Computed values

crystal  system  method  remark  F 1s core-level binding energy (CLBE, from the surface's pre-adsorption vacuum level, aligned to one measured peak) [eV]
bare monoclinic HfO2(-111)  F atom (bonded to C; one of 2 alike) of intact adsorbed CHF3, coverage 0.76 per nm²  HSE06 ΔSCF on r2SCAN+rVV10 geometries  its lab check passed, but had no case like this  694.20